{"formula": "Ra3BiBO3", "sg": "P63/mmc, no. 194", "xc": "r²SCAN+rVV10", "formation energy [eV atom⁻¹]": -2.41}
{"formula": "rubidium ferrite", "sg": "Fd-3m, no. 227", "xc": "r²SCAN+U", "formation energy [eV atom⁻¹]": -1.69}
{"formula": "CsAlTiO4", "sg": "F-43m, no. 216", "xc": "r²SCAN", "formation energy [eV atom⁻¹]": -3.07}
{"formula": "SrPdF4", "sg": "I4/mcm, no. 140", "xc": "r²SCAN", "formation energy [eV atom⁻¹]": -2.84}
{"formula": "SrAuSn3", "sg": "I4mm, no. 107", "xc": "PBE", "formation energy [eV atom⁻¹]": -0.43}
{"formula": "cubic Heusler LuPt2In", "xc": "r²SCAN", "formation energy [eV atom⁻¹]": -1.02}
{"formula": "BaRuSi", "sg": "P4/nmm, no. 129", "xc": "PBE", "formation energy [eV atom⁻¹]": -0.56}
{"formula": "Mo2MnB4", "sg": "Immm, no. 71", "xc": "r²SCAN", "formation energy [eV atom⁻¹]": -0.38}
{"formula": "RbAlO2", "sg": "I-42d", "xc": "r²SCAN", "formation energy [eV atom⁻¹]": -2.79}
{"formula": "BaRh2B2", "sg": "Fddd, no. 70", "xc": "r²SCAN", "formation energy [eV atom⁻¹]": -0.54}
{"formula": "CsLa2Th2Ni4", "sg": "Immm, no. 71", "xc": "r²SCAN+rVV10", "formation energy [eV atom⁻¹]": -0.19}
{"formula": "Rb2PdH6", "sg": "Fm-3m, no. 225", "xc": "r²SCAN", "formation energy [eV atom⁻¹]": -0.28}